Calculated properties

Calculations on CaCu4Ga (Cmmm, no. 65) with r²SCAN yield an average Bader charge of Ca of 1.39 e, an average Bader charge of Cu of -0.31 e and an average Bader charge of Ga of -0.14 e.